First-principles data

an O vacancy near the interface of amorphous SiO2 on amorphous InGaZnO4, 5.4 Å into the amorphous InGaZnO4 from interface 1, at a site bonded to 2 Ga + 1 In + 1 Zn / TASK (remark: one site in one model; shallow levels aren't counted; a lower structure may be missing) / stable charge state at the a-InGaZnO₄ VBM 2 e / thermodynamically stable charge state for EF at the a-InGaZnO₄ CBM 0.00 e
substitutional nitrogen (N_O) with additional hydrogen near the a-Al₂O₃/a-InGaZnO₄ heterointerface, 2.5 Å from interface 1 on the amorphous InGaZnO₄ side / HISS (remark: one site in one model; shallow levels aren't counted; the passivant doesn't stay bonded at the defect; includes a wider rearrangement of the stack) / stable charge state at the a-InGaZnO₄ VBM 4 e / thermodynamically stable charge state for EF at the a-InGaZnO₄ CBM 0.00 e